Computed values

- Al₄V₄Nb₃Ta in Pmm2, (001) plane strained biaxially by +0.5%: WC near-Fermi-level density of states (DOS, window half-width ≈ 0.4 eV) 0.898 states/eV per atom
- Nb₃TiS₈ in R3m: r2SCAN meta-GGA near-Fermi-level density of states (DOS, window half-width ≈ 0.4 eV) 0.359 states/eV per atom, spin polarization near the Fermi level 35.52 %, largest on-site spin moment 0.510 μB
- Hf2ZnN in C2/m: DFT-LDA near-Fermi-level density of states (DOS, window half-width ≈ 0.4 eV) 0.430 states/eV per atom
- Cu₃FeSi₆N₆ in P-31m: SCAN near-Fermi-level density of states (DOS, window half-width ≈ 0.4 eV) 0.695 states/eV per atom
- Zr2C in C2/m: r2SCAN meta-GGA near-Fermi-level density of states (DOS, window half-width ≈ 0.4 eV) 0.560 states/eV per atom, highest Γ-point phonon frequency of the simulation cell 570.5 cm⁻¹
- Pt₂Sr₂Si₅Ge in Amm2: GGA-PBEsol near-Fermi-level density of states (DOS, window half-width ≈ 0.4 eV) 0.299 states/eV per atom, highest Γ-point phonon frequency of the simulation cell 404.5 cm⁻¹, mixing energy relative to SrPtGe₃ and SrPtSi₃ in the I4mm structure 1.390 meV per atom
- Pd3Pt5Ag in Imm2: HSE12s near-Fermi-level density of states (DOS, window half-width ≈ 0.4 eV) 0.855 states/eV per atom, mixing energy relative to Pt₈Ag and Pd₈Ag in the I4/mmm structure -5.537 meV per atom
- V₅Nb in C2/m: mBEEF near-Fermi-level density of states (DOS, window half-width ≈ 0.4 eV) 1.579 states/eV per atom
- Sn₄CuNi in P4/mmm: HISS near-Fermi-level density of states (DOS, window half-width ≈ 0.4 eV) 0.314 states/eV per atom
- AgPdSc₂ in Immm: DFT-LDA near-Fermi-level density of states (DOS, window half-width ≈ 0.4 eV) 0.868 states/eV per atom
- Y4AsBi2Sb in Cmmm: rev-vdW-DF2 near-Fermi-level density of states (DOS, window half-width ≈ 0.4 eV) 0.167 states/eV per atom
- Ta3W6NbNi2 in Immm, on the lattice of Ta3W6NbMo2: rVV10 near-Fermi-level density of states (DOS, window half-width ≈ 0.4 eV) 0.881 states/eV per atom